Simulation summary

When the reaction O-H* + Si(OEt)4 + H2O → O-Si(OEt)3* + EtOH + H2O (first ligand exchange) on α-cristobalite SiO2(101) with 4.9 single silanols per nm² (1.63 nm² cell) is calculated with transition-state theory on r2SCAN+rVV10 (remark: this method missed its lab check on barriers; a higher saddle may lie on the way), the log10 of the rate constant of crossing the barrier in s⁻¹ (from the adsorbed state, 100 °C) is -3.9, the log10 of the rate constant of crossing the barrier in s⁻¹ (from the adsorbed state, 200 °C) is -0.6, the log10 of the rate constant of crossing the barrier in s⁻¹ (from the adsorbed state, 300 °C) is 1.5 and the log10 of the rate constant of crossing the barrier in s⁻¹ (from the adsorbed state, 400 °C) is 3.0.